Calculated properties

Cu2ZnSiTe3S in P1, #1, (011) face / r²SCAN / surface energy per unit area: 0.37 J/m²
LaAsTe in Pnma, #62, (112) face / r2SCAN+D4 / surface energy per unit area: 0.79 J/m²
As4O5Cl2 in P21/c / r2SCAN+rVV10 / calculated Eg (direct): 3.63 eV
chalcopyrite CuAlSe2 in I-42d, #122, temperature: 300, mass of: Se, mass: 127.6 / Boltzmann equation in r2SCAN, with Se's mass set to 127.6 / wave-like tunneling fraction of the lattice thermal conductivity at 300 K from the Boltzmann transport equation in r2SCAN with the mass of one element altered: 1.46 % / four-phonon contribution to the total scattering rate of heat-carrying phonons at 300 K with one element's mass modified (BTE, r2SCAN): 19.2 % / mean free path above which phonons carry half of the heat at 300 K (Boltzmann transport equation, r²SCAN, altered mass for one element): 136.7 nm / lattice thermal conductivity along the a axis at 300 K from the Boltzmann transport equation in r2SCAN with the atomic mass of one element changed: 7.23 W/m-K / b-axis lattice thermal conductivity at 300 K (BTE, r2SCAN) with the atomic mass of one element changed: 7.23 W/m-K / phonon thermal conductivity in the c direction at 300 K from the BTE with r2SCAN force constants and one element assigned a different mass: 7.61 W/m-K
GaVO4 in C2/m, #12 / r2SCAN+U / cell volume per atom: 11.7 A^3/atom
ThMnAl in Imma, #74 / r2SCAN+rVV10 / a-axis plasma frequency: 3.24 eV / ωp,b: 3.76 eV / plasma frequency along the c axis: 4.00 eV / free-carrier plasma frequency along the direction where it is highest: 4.00 eV / ω_p²(majority spin) − ω_p²(minority spin): 0 eV²
Cs3Mo2N5 in I4_1, #80 / Boltzmann equation in r2SCAN / r2SCAN average phonon linewidth-to-frequency ratio at 300 K: 12.0 %
Ti5O2 in C2/m, #12 / r²SCAN / bulk modulus K: 178 GPa
LuSi2 in Cmcm, (021) surface / r²SCAN / surface energy per unit area: 1.07 J/m²
Y7In3N2 in I4/mmm, temperature: 300 / Boltzmann equation in r2SCAN / r2SCAN average phonon linewidth-to-frequency ratio at 300 K: 0.9 % / off-diagonal share of the lattice thermal conductivity at 300 K from r2SCAN Boltzmann transport: 2.34 %
NbP in I4_1md, #109 / Boltzmann equation in r2SCAN / off-diagonal share of the lattice thermal conductivity at 300 K from r2SCAN Boltzmann transport: 0.22 % / mean relative spectral width of the phonon modes at 300 K from Boltzmann transport theory at the r²SCAN level: 0.23 %
LiTaTeO6 in R3, #146 / HSE06 / lattice contribution to the a-axis thermal conductivity at 300 K (HSE06 + BTE): 10.76 W/m-K / κ_lat along the b axis at 300 K from the phonon Boltzmann equation in HSE06: 10.76 W/m-K / κL,c (300 K, BTE, HSE06): 15.16 W/m-K / Λ at κ_cum/κL = 0.5 (HSE06 phonon BTE, 300 K): 35.9 nm / direction-averaged LTC in the isotopically pure limit at 300 K (phonon BTE at the HSE06 level): 12.29 W/m-K / four-phonon scattering rate normalized to the total rate for heat-carrying phonons at 300 K (BTE at the HSE06 level): 7.1 %
BeSiSb2 in I-42d / Boltzmann equation in r2SCAN+rVV10 / off-diagonal share of the lattice thermal conductivity at 300 K from r2SCAN Boltzmann transport: 0.15 % / ratio of maximum to minimum directional lattice thermal conductivity at 300 K from the Boltzmann transport equation with the r2SCAN functional: 1.07 / minimum principal component of κph(300 K) from the BTE at the r²SCAN level: 76.96 W/m-K / mean relative spectral width of the phonon modes at 300 K from Boltzmann transport theory at the r²SCAN level: 0.15 % / orientation-averaged phonon thermal conductivity at 300 K from r²SCAN Boltzmann transport calculations: 80.40 W/m-K
Tb2MgTiO6 in P2_1/c, #14 / r²SCAN (remark: 4f levels left out) / calculated energy band gap: 3.78 eV
Ca3Mg5Si8O24 in P1, #1 / HSE06 / cell volume per atom: 11.0 A^3/atom
CuHg2AlSe4 in I-42m, #121, (101) face / r2SCAN+rVV10 / surface energy per unit area: 0.40 J/m²